First-principles data

compound & space group & theory & result \\
\hline
Li2Cr3NbO8 & P63mc & r2SCAN+U & calculated electronic band gap 2.19 eV \\
Sr6Mn3O10 & Immm & r2SCAN+U & volume 14.5 Å³ per atom \\
half-Heusler URhSb & - & DFT-PBE & largest atomic magnetic moment 1.89 μB; magnetization 0.33 T; abs((N_↑ − N_↓)/(N_↑ + N_↓)) at E_F 100 %; energy gain of the FM state over the most stable alternative spin configuration 36 meV per magnetic atom \\
CaMg3Te4 & P-43m, #215 & DFT-HSE06 & calculated direct gap E_g^dir 3.19 eV \\